MgGeO3 ilmenite
functional: r2SCAN
elongation of the crystal's equilibrium form: 1
ECS flatness: 1.29
dominant facet family's share of the equilibrium crystal shape (ECS) area: 23 %
Wulff-shape surface energy Σγ_hkl A_hkl/ΣA_hkl: 1.411 J/m²
E_f of a 5 nm nanoparticle: -2.235 eV atom⁻¹
Wulff shape sphericity Ψ: 0.95

Ti5CN4 (R-3m)
functional: r2SCAN
elongation of the crystal's equilibrium form: 1
ECS flatness: 1
dominant facet family's share of the equilibrium crystal shape (ECS) area: 100 %
Wulff-shape surface energy Σγ_hkl A_hkl/ΣA_hkl: 1.555 J/m²
E_f of a 5 nm nanoparticle: -1.626 eV atom⁻¹
Wulff shape sphericity Ψ: 0.81

Co5 Fe11 (P4/mmm, #123)
functional: r2SCAN
elongation of the crystal's equilibrium form: 1
ECS flatness: 1
dominant facet family's share of the equilibrium crystal shape (ECS) area: 27 %
Wulff-shape surface energy Σγ_hkl A_hkl/ΣA_hkl: 2.77 J/m²
E_f of a 5 nm nanoparticle: 0.091 eV atom⁻¹
Wulff shape sphericity Ψ: 0.97

Mn4FeGa (C2/m)
functional: r2SCAN
elongation of the crystal's equilibrium form: 1.06
ECS flatness: 1
Wulff-shape surface energy Σγ_hkl A_hkl/ΣA_hkl: 1.78 J/m²
E_f of a 5 nm nanoparticle: 0.078 eV atom⁻¹
Wulff shape sphericity Ψ: 0.94

Ba1 O6 Si1 Te1 (P312, #149)
functional: r2SCAN
elongation of the crystal's equilibrium form: 1
ECS flatness: 1.16
Wulff-shape surface energy Σγ_hkl A_hkl/ΣA_hkl: 0.89 J/m²
E_f of a 5 nm nanoparticle: -2.186 eV atom⁻¹

Ge1 N2 Ti3 (P63/mmc, #194)
functional: r2SCAN
elongation of the crystal's equilibrium form: 1.47
ECS flatness: 1
dominant facet family's share of the equilibrium crystal shape (ECS) area: 36.5 %
Wulff-shape surface energy Σγ_hkl A_hkl/ΣA_hkl: 1.83 J/m²
E_f of a 5 nm nanoparticle: -1.335 eV atom⁻¹
Wulff shape sphericity Ψ: 0.93

O1 Ti1 (P-62m, #189)
functional: r2SCAN
elongation of the crystal's equilibrium form: 1
ECS flatness: 1.158
dominant facet family's share of the equilibrium crystal shape (ECS) area: 57 %
Wulff-shape surface energy Σγ_hkl A_hkl/ΣA_hkl: 1.79 J/m²
E_f of a 5 nm nanoparticle: -2.656 eV atom⁻¹
Wulff shape sphericity Ψ: 0.93

scheelite LiYF4
functional: r2SCAN+rVV10
elongation of the crystal's equilibrium form: 1.12
ECS flatness: 1
dominant facet family's share of the equilibrium crystal shape (ECS) area: 54 %
Wulff-shape surface energy Σγ_hkl A_hkl/ΣA_hkl: 0.79 J/m²
E_f of a 5 nm nanoparticle: -4.020 eV atom⁻¹
Wulff shape sphericity Ψ: 0.94